{"compound": "Ba2AgAl2", "space_group": "No. 15", "method": "r2SCAN meta-GGA", "mean Bader basin volume (Ba) [Å³]": 32.0, "mean Bader basin volume (Ag) [Å³]": 35.8, "mean Bader basin volume (Al) [Å³]": 28.7}
{"compound": "La2CoGa", "space_group": "No. 63", "method": "r2SCAN meta-GGA", "plasma frequency [eV]": 2.76, "rms Fermi velocity [×10⁵ m/s]": 3.37, "resistivity times mean free path [×10⁻¹⁶ Ω m²]": 23.4, "lowest plasma frequency [eV]": 2.63, "highest plasma frequency [eV]": 2.86, "resistivity times mean free path along best axis [×10⁻¹⁶ Ω m²]": 22.6}
{"compound": "Ba3Ag4Al2", "space_group": "No. 12", "method": "r2SCAN meta-GGA", "mean Bader basin volume (Ba) [Å³]": 29.8, "mean Bader basin volume (Ag) [Å³]": 33.3, "mean Bader basin volume (Al) [Å³]": 20.9}
{"compound": "LaNiIn3", "space_group": "No. 62", "method": "r2SCAN meta-GGA", "theoretical band gap [eV]": 0.0}
{"compound": "calcium titanium sulfide", "space_group": "No. 1", "method": "r2SCAN shifted to the HSE06 gap", "theoretical onset above band gap [eV]": 0.11, "onset of direct absorption at 10 per μm [eV]": 2.10, "direct absorption at 589 nm [per μm]": 10, "efficiency of an ideal solar cell 0.5 μm thick by direct absorption [%]": 24.4}
{"compound": "yttrium iodide", "space_group": "No. 148", "method": "r2SCAN shifted to the HSE06 gap + spin-orbit coupling", "onset of direct absorption at 1 per μm [eV]": 3.73, "theoretical onset above band gap [eV]": 0.38, "onset of direct absorption at 10 per μm [eV]": 3.87, "direct absorption at 589 nm [per μm]": 0.00, "efficiency of an ideal solar cell 0.5 μm thick by direct absorption [%]": 0.4}
{"compound": "SrNbH5", "space_group": "No. 58", "method": "r2SCAN shifted to the HSE06 gap", "electronic permittivity": 26.3, "refractive index at 589 nm": 2.32, "birefringence at 589 nm": 0.518, "onset of direct absorption at 1 per μm [eV]": 0.45, "theoretical onset above band gap [eV]": 0.12, "onset of direct absorption at 10 per μm [eV]": 0.49}
{"compound": "chromium(III) tetraphosphate", "space_group": "No. 14", "method": "r2SCAN+U", "electron density of states mass [m_e]": 4.2, "effective density of conduction states at 300 K [per cm³]": 2.2e+20, "distance to the next conduction band of its spin [eV]": 0.00, "distance to the conduction bottom of the other spin [eV]": 0.94, "hole mass [m_e]": 11, "hole density of states mass [m_e]": 8.8}
{"compound": "ordered MoAs0.5P1.5", "space_group": "No. 8", "method": "r2SCAN meta-GGA", "energy of formation [eV/atom]": -0.5}
{"compound": "YTiAs", "space_group": "No. 129", "method": "r2SCAN meta-GGA", "field gradient Vzz (As) [×10²¹ V/m²]": 2.88, "field gradient's asymmetry (As)": 0.00, "quadrupole coupling size (As) [MHz]": 21.7, "highest NQR line (As) [MHz]": 10.8}
{"compound": "LaLuO3", "space_group": "R-3c", "method": "r2SCAN meta-GGA", "gap slope with pressure [meV/GPa]": -9.8, "theoretical gap slope with log volume [eV]": 1.38, "theoretical least direct gap slope with log volume [eV]": 1.24, "hydrostatic bulk modulus [GPa]": 141}
{"compound": "Ta3AsTe3", "space_group": "No. 176", "method": "r2SCAN meta-GGA", "absorption of a small sphere in water (400 to 700 nm) [μm²/μm³]": 13, "absorption of a small sphere in water (700 to 1350 nm) [μm²/μm³]": 5.5}